Computed values

transition-state theory on PBE0-D3(BJ) with Lindemann falloff gives the gas-phase reaction cyclo[CH(SiCl3)CHCHCHCH] → cyclo[C(SiCl2)CHCHCHCH] + HCl (remark: the same calculation in ωB97M-V missed its lab check on main-group rates; the saddle lies below the separated products) a common logarithm of the gas-phase rate coefficient in s⁻¹ at 300 °C, N2 pressure 100 Pa of -12.0.
transition-state theory on r²SCAN+rVV10 predicts that the reaction OH* + EtSH → SEt* + H2O (EtSH = ethanethiol) on methylated amorphous SiO2 (a model of SiOCH), with 2.8 Si-CH3 and 1.4 OH per nm² (1.45 nm² cell, gas at 10 Pa) (remark: this method missed its lab check on sticking probabilities; one patch of a glass that a learned potential made; the slab may have a lower form; with estimated vibrations) has a log10 of the net rate per site in s⁻¹ at 150 °C, ignoring competing reactions of -12.9, a log10 of the net rate per site in s⁻¹ at 250 °C, ignoring competing reactions of -10.5, a log10 of the net rate per site in s⁻¹ at 350 °C, ignoring competing reactions of -8.9 and a log10 of the net rate per site in s⁻¹ at 450 °C, ignoring competing reactions of -7.7.
r²SCAN+rVV10//rev-vdW-DF2 gives cyclo[C(CH2CH3)CH2CH2CH2CH2CH]* → cyclo[C(CH2CH3)CH2CH2CH2CHCH]* + H* on Mo(111) (remark: the same calculation in rev-vdW-DF2 missed its lab check) a forward barrier E_a,fwd, referenced to the adsorbed reactant of 0.16 eV and an apparent activation energy relative to the gas-phase reactant of -1.63 eV.
optB88-vdW//r²SCAN+rVV10 gives the reaction O-H* + HfCl4 → O-HfCl3* + HCl at a full inhibitor layer of acetic acid (bound by AcOH + OH* → C2H3O2* + H2O; 6.7 per nm²), less one molecule per cell, on amorphous HfO2 with 6.7 OH/nm² (1.19 nm² supercell) (remark: not checked against measurements; from a constrained structure, not a true saddle; one patch of a glass that a learned potential made) a transition-state energy relative to the separated reactants of 0.04 eV, an activation energy E_a referenced to the adsorbed state of 1.69 eV and a transition-state energy difference between the inhibited and uninhibited surfaces (inhibited − uninhibited, each at its best site) of 1.53 eV.
PBE0-D3(BJ) predicts that the gas-phase reaction SnH2(NCMe) → SnH2 + MeCN (NCMe: acetonitrile) has a reactant Sn-N distance to the leaving group of 2.346 Å, a summed Wiberg-Mayer bond order to the departing ligand of 0.42, a relaxed force constant of the dissociating bond of 58 N/m, a QTAIM charge of the leaving ligand in the reactant of 0.02 e and a non-ZPE-corrected dissociation energy to fragments in their unrelaxed geometries of 70 kJ/mol.
harmonic transition-state theory on r²SCAN+rVV10//rev-vdW-DF2 gives SiH3F* → SiH2F* + H* on the Si-terminated Mo3Si(110) surface (remark: the same calculation in rev-vdW-DF2 missed its lab check on barriers; no saddle was found on the path) a log₁₀ of the forward rate constant k_f (s⁻¹) at 200 °C of 9.1, a log₁₀ of the forward rate constant k_f (s⁻¹) at 300 °C of 9.8, a log₁₀ of the forward rate constant k_f (s⁻¹) at 400 °C of 10.4 and a log10 of the reactive sticking coefficient at 300 °C of 0.0.
r²SCAN predicts that the Ni vacancy on Ni/Si-terminated δ-Ni2Si(101) (ideal surface with the energetically preferred termination) (remark: not checked against measurements) has a ν_0 across [010] from the Vineyard formula of 300 THz and a magnitude of the imaginary frequency at the saddle point, across [010] of 3.6 THz.
PBE0-D3(BJ)//ωB97X-D3(BJ) predicts that the gas-phase dissociation MoO2MeCl → MoO2Cl + CH3 (remark: not checked against measurements) has a bond dissociation energy at 0 K of 2.95 eV.
r²SCAN+rVV10 gives the reaction Ru(chd)(CO)3 → C9H7O3Ru* + H* (by C-H scission, on the surface's metal atoms; Ru(chd)(CO)3 = tricarbonyl(1,3-cyclohexadiene)ruthenium) on bare TiN(100) slab (1.16 nm² supercell) (remark: this method missed its lab check on barriers; a higher saddle may lie on the way) an activation energy E_a referenced to the adsorbed state of 1.26 eV and a transition-state energy relative to the separated reactants of -0.35 eV.
r²SCAN+rVV10//rev-vdW-DF2 gives the reaction Rh(CH2CHCH2)3* + O* → Rh(CH2CHCH2)2(CH2CHCH)* + OH* on Rh(111) (remark: the same calculation in rev-vdW-DF2 missed its lab check; a lower path, on which other bonds change too, may exist; the slab's lower magnetic state isn't used) an activation barrier with respect to the separately adsorbed reactants of 0.81 eV.
ωB97X-D3(BJ) predicts that gaseous AcOnBu⁺ (doublet, rearranged, cation of: butyl acetate) has a zero-point energy correction of 4.720 eV.
HSE06 on r²SCAN geometries gives an O atom (bonded to 2 In and 1 Zn; 3.36 Å from the defect) at interstitial H (charge -1; as H on metal; nearest metals Ga at 1.7 Å, In at 1.9 Å, Zn at 2.2 Å, Ga at 3.0 Å and In at 3.4 Å) in amorphous multicomponent oxide with In, Ga and Zn cations in a mole ratio of 3:1:2 (remark: such values missed their lab check; a learned potential made the glass; the structure isn't a minimum in HSE06; usually not the lowest form at this charge) an oxygen-17 quadrupolar coupling C_Q of 4.55 MHz.